formula  space group  system  method  remark  result  expt.
TaFe  Pm-3m  -  LDA  -  volume per atom 13.5 Å³ per atom  -
tetragonal zirconium silicon sulfide (ZrSiS)  P4/nmm, No. 129  neutral Si vacancy, 24-atom cell  r²SCAN  -  average outward relaxation of the first-neighbor shell around the defect -0.001 angstrom; greatest distance moved by any host atom 0.075 angstrom  -
Si3As4  P-43m  -  PET-OMAD-S (machine-learned potential)  -  volume per atom 21.1 Å³ per atom  -
rhombohedral TaCu₃Se₃S  R3m, No. 160  -  GGA-PBE  -  formation enthalpy -0.55 eV atom⁻¹  -
shandite-type In₂Ni₃S₂  -  neutral interstitial N, 28-atom cell, from the pure elements  GGA-PBE  -  formation energy E_f 2.75 eV  -
monoclinic Au₄N₃Br₂Cl  C2, No. 5  -  GGA-PBE  -  volume per atom 20.8 Å³ per atom  -
orthorhombic copper aluminum diselenide (CuAlSe₂)  Amm2, No. 38  -  rev-vdW-DF2  -  electronic DOS in a window of about ±0.4 eV centered on the Fermi energy 0.204 states/eV per atom  -
rhombohedral ordered Sc₀.₅Al₀.₅N  R-3m, No. 166  neutral Al-on-Sc antisite defect, under +2% of biaxial strain in the (0001) plane ({111} on the underlying cubic axes), 32-atom cell, from the pure elements  MACE-MPA-0+D3(BJ) (machine-learned potential)  -  formation energy E_f 1.70 eV  -
LiCrSSe  R3m  neutral Li interstitial, 28-atom cell, from the pure elements  RPBE  doubtful: it includes the strain energy of another functional's geometry  formation energy E_f 0.20 eV  -
trigonal ordered CdS₀.₅Te₀.₅  P3m1, No. 156  substitutional Al on the Cd site (next to 1 S and 3 Te), 5.56% Al  GGA-PBEsol  -  unit cell dimension a 4.345 angstrom; c lattice constant 7.089 angstrom; average nearest-neighbor distance at the 4-coordinate dopant site 2.534 angstrom; volume change per atom -0.160 %  -
rhombohedral GeBiSbTe₄  R3m, No. 160  2D form, 2 layers  vdW-DF  doubtful: the gap is so narrow that the bands may be crossed or inverted  theoretical E_g (direct) 0.054 eV  bulk GeBiSbTe4 (trigonal, R-3m): band gap 0.2 eV
Ti3HfCN3  R3m  Bi substituting for Hf, 1 in 4  GGA-PBEsol  -  electronic DOS in a window of about ±0.4 eV centered on the Fermi energy 0.344 states/eV per atom  -
Ti4CrMoN6  C2/m  -  GGA-PBE  -  net spin moment 0.18 Bohr magnetons per atom  -
Sn5GeSi2  Cm  -  vdW-DF-C09  -  electronic DOS in a window of about ±0.4 eV centered on the Fermi energy 0.070 states/eV per atom; ΔH_mix relative to Ge₃Si (R3m) and Sn₃Si (R3m) 4.970 meV per atom  -
high-temperature clinoenstatite (MgSiO3)  C2/c  (001) surface, 7.4 Å film  rigid-ion Morse (force field)  -  surface energy 1.62 J/m²  -
MgZnO2  P3m1  -  r²SCAN  -  theoretical widest band gap in the vicinity of the Fermi level 2.087 eV; theoretical occupied-unoccupied gap 2.087 eV  Mg0.5Zn0.5O (alloy): band gap 4.5 eV (film)